step in which adsorbed CHCHCHCHCCH<sub>2</sub>C and adsorbed O react to give adsorbed CHCCHCHCCH<sub>2</sub>C and adsorbed OH on Ir(100) by rev-vdW-DF2 (remark: this method missed its lab check) -> activation energy relative to the separately adsorbed reactants 1.39 eV
the reaction H2* + F* → HF* + H* on Si-terminated Mo5Si3(110) by r2SCAN+rVV10//rev-vdW-DF2 (remark: the same calculation in rev-vdW-DF2 missed its lab check; DFT didn't follow the whole path) -> activation energy relative to the separately adsorbed reactants 0.92 eV
adsorbed WCl<sub>5</sub> reacting with adsorbed Si to give adsorbed WCl<sub>4</sub> plus adsorbed SiCl on the Si-terminated (112) surface of tetragonal WSi<sub>2</sub> precovered with 14.5 Si per nm², cell cross-section 1.24 nm^2 by r2SCAN+rVV10//rev-vdW-DF2 (remark: the same calculation in rev-vdW-DF2 missed its lab check on clean surfaces' barriers; the barrier may be too high, as the path starts above the reactants' lowest state; the surface itself rearranges; the search may have missed a lower arrangement of the layer; the path may rise further; only an estimate, as no saddle converged; further bonds break past the saddle) -> activation energy relative to the separately adsorbed reactants 2.14 eV
elementary step ZrHF<sub>3</sub>(ads) + H(ads) → ZrF<sub>3</sub>(ads) + H<sub>2</sub>(ads) on D023-ZrAl<sub>3</sub>(110) (Al termination) by r2SCAN+rVV10//rev-vdW-DF2 (remark: the same calculation in rev-vdW-DF2 missed its lab check; the saddle is mainly another motion than the bond's breaking) -> activation energy relative to the separately adsorbed reactants 1.47 eV
reaction of adsorbed MoOCl<sub>4</sub> with adsorbed B to give adsorbed MoOCl<sub>3</sub> and adsorbed BCl on Mo(321) pre-covered with 16.2 B atoms per nm², cell cross-section 1.11 nm^2 by optB88-vdW//rev-vdW-DF2 (remark: the same calculation in rev-vdW-DF2 missed its lab check on clean surfaces' barriers; it may split as it lands; the surface itself rearranges; the search may have missed a lower arrangement of the layer) -> activation energy relative to the separately adsorbed reactants 1.39 eV
reaction (MeCp)* + O* → cyclo[C(CH<sub>2</sub>)CHCHCHCH]* + OH* on Rh(100) by RPBE//rev-vdW-DF2 -> activation energy relative to the separately adsorbed reactants 0.84 eV
Ru(acac)3(ads) + O(ads) → Ru(acac)2(ads) + CH<sub>3</sub>C(O)<sub>2</sub>CHC(CH<sub>3</sub>)O(ads) on Ru(10-11), acac: acetylacetonate by RPBE//rev-vdW-DF2 (remark: close to its periodic image, so may depend on the cell's size; the saddle is only one stage's, and another may be higher; the barrier may be far too high, as the path may not begin at the reactant's lowest pose; DFT didn't follow the whole path) -> activation energy relative to the separately adsorbed reactants 1.62 eV
reaction CoCp2* + O* → Co(Cp)* + cyclo[CH(O)CHCHCHCH]* on Co(0001) by rev-vdW-DF2 (remark: this method missed its lab check; only an estimate, as no saddle converged) -> activation energy relative to the separately adsorbed reactants 1.18 eV
AlI<sub>3</sub>* + CuCl* → AlClI<sub>3</sub>* + Cu* step on the (001) facet of the η2 phase of CuAl with Al/Cu termination, Miller indices referred to axes b < c < a by RPBE//rev-vdW-DF2 (remark: the barrier may be too low, as DFT didn't follow the whole path; the top lies below the separated reactants or products) -> activation energy relative to the separately adsorbed reactants 0.43 eV
reaction H2* + Cl* → HCl* + H* on Si-terminated Mo3Si(110) precovered with 8.9 Cl per nm², cell cross-section 1.35 nm^2 by r2SCAN+rVV10//rev-vdW-DF2 (remark: the same calculation in rev-vdW-DF2 missed its lab check on clean surfaces' barriers; the layer rearranges into a higher form than its reference, and a lower one may exist; the barrier may be too low, as DFT didn't follow the whole path) -> activation energy relative to the separately adsorbed reactants 0.87 eV, reverse E<sub>a</sub> relative to isolated adsorbed products 1.60 eV
step from cyclo[CCH<sub>2</sub>CH<sub>2</sub>CHCCHCH<sub>2</sub>CH]* and O* (initial state) to cyclo[CCHCH<sub>2</sub>CHCCHCH<sub>2</sub>CH]* and OH* (final state) on the Pt(111) facet by rev-vdW-DF2 (remark: this method missed its lab check) -> activation energy relative to the separately adsorbed reactants 1.40 eV
reaction Hf(MeCp)2(NH2)* + H* → Hf(MeCp)(NH2)* + MeCpH* on Hf/N-terminated HfN(100), MeCpH: 1-methylcyclopentadiene by r2SCAN+rVV10//rev-vdW-DF2 (remark: the same calculation in rev-vdW-DF2 missed its lab check; the saddle is only one stage's, and another may be higher; DFT didn't follow the whole path) -> activation energy relative to the separately adsorbed reactants 1.46 eV
the reaction NbI5* + H* → NbI4* + HI* on Si-terminated NbSi2(10-12) precovered with 9.8 H per nm², 1.53 nm² cell by RPBE//rev-vdW-DF2 (remark: the surface itself rearranges; the layer rearranges into a higher form than its reference, and a lower one may exist; the barrier may be too high, as the path starts above the reactants' lowest state) -> activation energy relative to the separately adsorbed reactants 1.58 eV